compound; space group; case; theory; remark; result; lab value
Co3 Ta1 Ti2; P4/mmm; (101) surface plane, 5.5 Å thick; r²SCAN+rVV10; -; calculated band gap 0.00 eV; -
α-CV2; -; -; HSE06; doubtful: it includes the strain energy of another functional's geometry; energy of formation -0.64 eV per atom; CV2 (phase not stated): formation enthalpy -35.4 kcal/mol, or -0.512 eV/atom (298 K)
Mg1 N2 Ta1; I41/amd; (101) surface plane, 3.8 Å thick; PBEsol; -; work function 2.95 eV; -
Cl6 Cs1 In1 Zn1; P312; (11-20) surface plane, 9.7 Å thick; HSEsol; -; calculated band gap 4.87 eV; -
GaS (gallium monosulfide); R-3m; Li_S, 1 out of 14; rSCAN; -; "net spin moment of the cell 1 μB; largest spin moment on one atom 0.081 μB"; -
Bi1 In1 Pt5; P4/mmm; Cd_Bi, 1 out of 4; HSE06; -; density of states within about 0.4 eV of the Fermi level 0.316 states/eV per atom; -
Au1 Br2 Cl2 Na5; C2/m; -; HSE06; -; energy of formation -1.46 eV per atom; -
W2Al; P-3m1; (11-20) surface, 13.3 Å film; HSE06; -; calculated band gap 0.00 eV; -
Pd1 Ta2; Fmmm; -; PBEsol; without LO-TO splitting; top optical phonon 175 cm⁻¹; -
Mg1 Sn5 Te6; C2/m; Au_Sn (site 2 of 3), 1 out of 15; HSE06; -; "calculated widest gap near the Fermi level 0.237 eV; calculated gap between filled and empty levels 0.000 eV"; -
C1 N4 Ti5; I4/mmm; neutral V_N (site 2 of 2), 50-atom supercell, referenced to the pure elements; r2SCAN; -; defect formation energy 3.04 eV; -
Li4ZnN2; R-3m; -; PET-OMAD-S+D3(BJ) (machine-learned potential); -; "elastic constant C44 45.20 GPa; Poisson's ratio (Hill average) 0.217; longitudinal speed of sound in a polycrystal 7.095 km/s; transverse speed of sound in a polycrystal 4.265 km/s; elastic Debye temperature 661.2 K"; -
Ba3 Nb1 O9 Ta1 Ti1; P3m1; -; SevenNet-l3i5 (machine-learned potential); -; volume 14.0 Å³ per atom; -
Sr3Ti2SnO9; P-3m1; neutral Sr vacancy (site 1 of 2), 30-atom cell, from the pure elements; PBEsol; -; defect formation energy 8.99 eV; -
La1 Pd1 Sb2; P4/nmm; -; HSEsol; -; calculated band gap 0.00 eV; -
Co1 Si2 Zr1; Immm; Hf_Zr (14-fold site), 1 out of 8; r2SCAN; -; "lattice constant a 3.855 Å; lattice constant b 8.099 Å; lattice constant c 14.88 Å; mean distance from the doped site to its 14 nearest neighbours 3.002 Å; change in volume per atom -0.215 %"; -
La1 O6 Sc2 Y1; Pmn21; (110) surface plane, 9.3 Å thick; r²SCAN+D3(BJ)-ATM; -; surface energy 2.10 J/m²; -
Co1 Fe1 Ni1 Pd1; P4mm; -; EAM (force field); without LO-TO splitting; top optical phonon 290 cm⁻¹; -
VPd; P4/mmm; (110) surface, 7.5 Å film; r2SCAN; doubtful; surface energy 2.17 J/m²; -
Al3 As1 Bi1 Ga1 P2; Cm; -; HSE06; -; bulk modulus 72 GPa; -
Hf1 Mo14 V1; Cmmm; neutral v_Mo (site 2 of 6), 32-atom supercell, referenced to the pure elements; PBEsol; -; defect formation energy 3.66 eV; -
MgMoN2; P63/mmc; Y substituting for Mg, 1 in 8; r2SCAN; -; "lattice constant a 2.947 Å; lattice constant c 10.60 Å; mean distance from the doped site to its 6 nearest neighbours 2.259 Å; change in volume per atom 3.352 %"; -
HfNi2As2; P-3m1; neutral As vacancy, 30-atom cell, from the pure elements; PBEsol; -; defect formation energy 3.02 eV; -
C1 Li1 N1 S1; Pnma; -; N12-SX; -; calculated band gap 4.91 eV; -